First-principles data

We ran r2SCAN on ZrCrMo5P4 (space group Amm2) (remark: doubtful) and found that its formation energy referenced to the P-6m2 phases of ZrCr6P4 and ZrMo6P4 is -35.65 meV atom⁻¹.